First-principles data

With HSE06, we obtain for trigonal Fe₂Te (P-3m1) a calculated band gap of 0.0 eV.
Calculations on Cr2MoSiO6 (P1) with r²SCAN+U yield a mean spins with what they induce (Mo) of 3 μB.
Calculations on monoclinic MgCr₂O₆ (C2/m) with r²SCAN+U shifted to the HSE06 gap yield a refractive index at long wavelengths of 2.15, an electronic permittivity of 4.63, a refractive index at 589 nm of 2.28, a birefringence at long wavelengths of 0.163, a birefringence at 589 nm of 0.195 and a Abbe number of 9.6.
Calculations on tetragonal LaCo₂Ge₂ (P4/nmm) with r2SCAN yield a volume of 17 Å³/atom.
Calculations on tetragonal KAuSe₂ (P4/mbm) with r²SCAN+rVV10 yield an electron density of states mass of 3.4 m_e, an effective density of conduction states at 300 K of 1.6e+20 per cm³, a distance to the next conduction band of 0.00 eV, a hole mass of 1.5 m_e, a hole density of states mass of 1.9 m_e and an effective density of valence states at 300 K of 6.4e+19 per cm³.
With r2SCAN, we obtain for tetragonal Zr₂CoRu (P4/mmm) a formation energy of -0.5 eV/atom.
Calculations on tetragonal Zr₂AuIn (P4/mmm) with r2SCAN yield a field gradient Vzz (Zr) of 2.95 ×10²¹ V/m², a field gradient's asymmetry (Zr) of 0.00, a quadrupole coupling size (Zr) of 12.6 MHz, a highest NQR line (Zr) of 3.77 MHz, a field gradient Vzz (In) of -14.3 ×10²¹ V/m² and a field gradient's asymmetry (In) of 0.00.
Calculations on Y2Ag2Sn (P4/mbm) with r2SCAN yield a colour CIELAB (L*) of 78, a colour CIELAB (a*) of 2, a colour CIELAB (b*) of 0.00 and a colour CIELAB (C*) of 2.
With r2SCAN, we obtain for YNi2B (P6222) a field gradient Vzz (B) of 0.75 ×10²¹ V/m², a field gradient's asymmetry (B) of 0.68, a quadrupole coupling size (B) of 0.733 MHz and a highest NQR line (B) of 0.394 MHz.
Calculations on Nd5O4(TeO3)2Cl3 (C2/m) with HSE06 (remark: 4f levels left out) yield a calculated band gap of 4.8 eV.
Calculations on Tl2Ba2AgO6 (C2/m) with r2SCAN yield a colour CIELAB (L*) of 45, a colour CIELAB (a*) of -1, a colour CIELAB (b*) of -7 and a colour CIELAB (C*) of 7.
Calculations on monoclinic Na₂PuGeSe₄ (P2/m) with r²SCAN+rVV10 yield an electron mass (at 4° from [10−1]) of 15 m_e, an electron mass (at 5° from [101]) of 17 m_e and an electron mass (along b) of 20 m_e.
With HSE06, we obtain for orthorhombic CsHgPuS₃ (Cmcm) a calculated least direct gap of 2.06 eV.
With r2SCAN, we obtain for trigonal KCaBe₂(BO₃)₂F (P-31c) an electron density of states mass of 0.59 m_e, an effective density of conduction states at 300 K of 1.1e+19 per cm³, a distance to the next conduction band of 0.71 eV, a hole mass of 3.6 m_e, a hole density of states mass of 11 m_e and an effective density of valence states at 300 K of 9.7e+20 per cm³.
With r2SCAN, we obtain for trigonal SrPdNpO₆ (P-31c) an electrons per atom (filled shells, Pd 4d) of 7.8, a band centre from the valence band top (filled shells, Pd 4d) of -4.09 eV, an electrons per atom (filled shells, Np 6d) of 1.6, a band centre from the valence band top (filled shells, Np 6d) of -3.92 eV, an electrons per atom (filled shells, Np 5f) of 3.6 and a band centre from the valence band top (filled shells, Np 5f) of -1.59 eV.
With r²SCAN+U, we obtain for RaSrBiFeO6 (F-43m) a calculated least direct gap of 0.46 eV and a calculated band gap with spin-orbit coupling of 0.49 eV.
Calculations on tetragonal NbPt₄Zn₃ (P4/mmm) with r2SCAN yield an interband ε2 (0.5 eV) of 51, an interband ε2 (0.75 eV) of 43, an interband ε2 (1 eV) of 32, an interband ε2 (1.25 eV) of 37, an interband ε2 (1.5 eV) of 28 and an interband ε2 (2 eV) of 21.
With HSE06, we obtain for GdFePoO6 (P-31c) a calculated least direct gap of 2.79 eV.
With r²SCAN shifted to the HSE06 gap, we obtain for rhombohedral TlAcBi₂O₆ (R3) a refractive index at long wavelengths of 2.32, an electronic permittivity of 5.40, a refractive index at 589 nm of 2.45, a birefringence at long wavelengths of 0.089, a birefringence at 589 nm of 0.123 and a Abbe number of 13.
With r2SCAN, we obtain for NiGeAs (Pmn21) a mean Bader basin volume (Ni) of 12.0 Å³, a mean Bader basin volume (Ge) of 16.5 Å³ and a mean Bader basin volume (As) of 18.4 Å³.
With r2SCAN, we obtain for tetragonal MnNi₁₅Ge₄ (P4/mmm) a mean Bader basin volume (Mn) of 10.0 Å³, a mean Bader basin volume (Ni) of 10.8 Å³ and a mean Bader basin volume (Ge) of 12.4 Å³.
Calculations on Ba2UN3 (Cmme) with HSE06 yield a calculated least direct gap of 0.61 eV.
Calculations on Mg2Co3CrS8 (R-3m) with r²SCAN shifted to the HSE06 gap yield a refractive index at long wavelengths of 2.86, an electronic permittivity of 8.17, a refractive index at 589 nm of 3.26, a birefringence at long wavelengths of 0.085, a birefringence at 589 nm of 0.109 and an onset of direct absorption at 1 per μm of 2.36 eV.
With r2SCAN, we obtain for Rb3WH7 (Fmm2) a field gradient Vzz (W) of 19.1 ×10²¹ V/m² and a field gradient's asymmetry (W) of 0.09.